Computed values

With hybrid DFT (HSE06), we obtain for titanium incorporated on the hafnium sublattice in monoclinic hafnium dioxide in #14 (overall spin moment 1 μB when the defect charge is +1, 0 μB when it is 0) (remark: the host also self-traps holes; from an extrapolated curve; such barriers missed their lab check, and real ones can be far lower) a classical thermal barrier for hole capture from the 1D configuration-coordinate model, starting charge state 0 of 0.14 eV and an E$_{b}$ (Marcus), hole capture, q = 0 of 0.16 eV.